{"compound": "HfSnS₄", "space_group": "P3̄m1", "system": "Se replacing S (next to 3 Hf), 1 in 16", "method": "PBE+D3(BJ)", "lattice constant a [Å]": 3.644, "lattice constant c [Å]": 11.60, "mean distance from the doped site to its 3 nearest neighbours [Å]": 2.673, "change in volume per atom [%]": 0.802}
{"compound": "Sn2HfGeN4", "space_group": "Cm", "method": "PBE", "lattice constant a [Å]": 9.531, "lattice constant b [Å]": 5.897, "lattice constant c [Å]": 5.336}
{"compound": "zinc-blende Sn₀.₅Ge₀.₅", "method": "PBE", "lattice constant a [Å]": 6.216, "density [g/cm³]": 5.291, "mean distance to the nearest neighbour [Å]": 2.692, "mean distance from Sn to its 4 nearest neighbours [Å]": 2.692}
{"compound": "TiSnSe₄", "space_group": "P3m1", "system": "As replacing Se (site 3 of 4), 1 in 16", "method": "r2SCAN+D3(BJ)", "lattice constant a [Å]": 3.704, "lattice constant c [Å]": 12.17, "mean distance from the doped site to its 3 nearest neighbours [Å]": 2.557, "change in volume per atom [%]": -1.268}
{"compound": "HfZr₂S₂Se₂Te₂", "space_group": "C2", "system": "Ta replacing Zr (site 1 of 2), 1 in 6", "method": "r2SCAN+D3(BJ)", "lattice constant a [Å]": 6.525, "lattice constant b [Å]": 11.27, "lattice constant c [Å]": 6.519, "mean distance from the doped site to its 6 nearest neighbours [Å]": 2.632, "change in volume per atom [%]": -1.998}
{"compound": "SnPbGe₂", "space_group": "P4̄m2", "system": "P replacing Ge, 6.25% P", "method": "PBE", "lattice constant a [Å]": 4.469, "lattice constant c [Å]": 6.359, "mean distance from the doped site to its 4 nearest neighbours [Å]": 2.717, "change in volume per atom [%]": -0.130}
{"compound": "ordered CdS₀.₆Se₀.₄", "space_group": "Cm", "system": "Bi replacing Se (site 2 of 2), 16.7% Bi", "method": "PBE", "lattice constant a [Å]": 14.34, "lattice constant b [Å]": 4.211, "lattice constant c [Å]": 10.59, "mean distance from the doped site to its 4 nearest neighbours [Å]": 2.861, "change in volume per atom [%]": 1.799}
{"compound": "ordered Al₀.₂Sc₀.₈N", "space_group": "I4/m", "system": "S replacing N (next to 2 Al and 4 Sc), 1 in 15", "method": "PBEsol", "lattice constant a [Å]": 7.039, "lattice constant c [Å]": 4.448, "mean distance from the doped site to its 6 nearest neighbours [Å]": 2.401, "change in volume per atom [%]": 3.497}